Calculated properties

Q: What does r²SCAN give for an O atom (bonded to 2 In and 1 Zn; 3.95 Å from the defect) at interstitial H (charge +1; as a hydroxyl; nearest metals Zn at 2.4 Å, Zn at 2.5 Å, In at 2.7 Å, Ga at 3.5 Å and In at 3.6 Å) in amorphous InGaZnO4 of low density (5.24 g/cm³) (remark: such values missed their lab check; a learned potential made the glass)?
A: The ¹⁷O quadrupole coupling C_Q (eQV_zz/h) is 3.77 MHz and the ηQ is 0.42.